Computed values

ScSbSe2Te, sheet; DFT-PBE (remark: doubtful); ionization energy: 5.95 eV